formula & symmetry & case & theory & remark & result \\
\hline
Ba$_2$ZnAs$_2$ & Ibam & n-type carriers & HSE06+SOC & - & Seebeck coefficient at 300 K (doping 1e+18 per cm³) -424 μV/K; Seebeck coefficient at 300 K (doping 1e+19 per cm³) -232 μV/K; Seebeck coefficient at 300 K (doping 1e+20 per cm³) -93 μV/K; Seebeck coefficient at 300 K (doping 1e+21 per cm³) -52 μV/K \\
CaPbO3 & Pnma & electrons & HSE06+SOC & - & Seebeck coefficient at 300 K (doping 1e+18 per cm³) -380 μV/K; Seebeck coefficient at 300 K (doping 1e+19 per cm³) -192 μV/K; Seebeck coefficient at 300 K (doping 1e+20 per cm³) -59 μV/K \\
ordered GeTe$_{0.5}$Se$_{0.5}$ & Pm & n-type carriers & HSE06+SOC & - & Seebeck coefficient at 300 K (doping 1e+18 per cm³) -306 μV/K; Seebeck coefficient at 300 K (doping 1e+19 per cm³) -197 μV/K; Seebeck coefficient at 300 K (doping 1e+20 per cm³) -75 μV/K \\
Li$_3$VO$_4$·8H$_2$O & P1 & mobile holes (h⁺) & r2SCAN+SOC & The holes are so heavy that they may hop rather than move in bands, which the calculation assumes & Seebeck coefficient at 300 K (doping 1e+18 per cm³) 788 μV/K; Seebeck coefficient at 300 K (doping 1e+19 per cm³) 590 μV/K; Seebeck coefficient at 300 K (doping 1e+20 per cm³) 392 μV/K; Seebeck coefficient at 300 K (doping 1e+21 per cm³) 196 μV/K \\
KAlF$_4$ & P4/mmm & n-type carriers & HSE06+SOC & - & Seebeck coefficient at 300 K (doping 1e+18 per cm³) -416 μV/K; Seebeck coefficient at 300 K (doping 1e+19 per cm³) -224 μV/K; Seebeck coefficient at 300 K (doping 1e+20 per cm³) -75 μV/K \\
Sb$_2$S$_3$ & R$\bar{3}$m & n-type carriers & r2SCAN+SOC & The undoped crystal's own electrons and holes change the coefficient by 10 μV/K or more up to 10¹⁸ per cm³ at 600 K and up to 10¹⁹ at 900 K, and the second set's often at heavier doping and lower temperature too. Those values hang on the gap, and on giving electrons and holes the same relaxation time. r2SCAN usually makes a gap too narrow. HSE06 gives these bands a gap of 0.70 eV & Seebeck coefficient at 300 K (doping 1e+18 per cm³) -357 μV/K; Seebeck coefficient at 300 K (doping 1e+19 per cm³) -178 μV/K; Seebeck coefficient at 300 K (doping 1e+20 per cm³) -60 μV/K \\
Li5NCl2 & R-3m & electrons & r2SCAN+SOC & - & Seebeck coefficient at 300 K (doping 1e+18 per cm³) -496 μV/K; Seebeck coefficient at 300 K (doping 1e+19 per cm³) -300 μV/K; Seebeck coefficient at 300 K (doping 1e+20 per cm³) -128 μV/K; Seebeck coefficient at 300 K (doping 1e+21 per cm³) -37 μV/K \\
orthorhombic Sb$_2$O$_3$ & Pccn & mobile holes (h⁺) & HSE06+SOC & - & Seebeck coefficient at 300 K (doping 1e+18 per cm³) 498 μV/K; Seebeck coefficient at 300 K (doping 1e+19 per cm³) 303 μV/K; Seebeck coefficient at 300 K (doping 1e+20 per cm³) 131 μV/K; Seebeck coefficient at 300 K (doping 1e+21 per cm³) 52 μV/K \\